- Ca2AlSi (Amm2): HSE06 calculated band gap 0.00 eV
- InGaZnO4 (R3m, no. 160), -4.5% strain along the [11-20] axis, no transverse cell relaxation: LC-ωPBE calculated band gap 8.61 eV; vs experimental value: unstrained InGaZnO4 (R-3m): band gap = 3.5 eV (single crystal)
- CsMgZn3Sb3 (Pmm2, no. 25): PBEsol calculated band gap 0.00 eV
- B4N2PAs (P3m1, no. 156), 3 GPa: HISS (remark: doubtful) calculated band gap 0.58 eV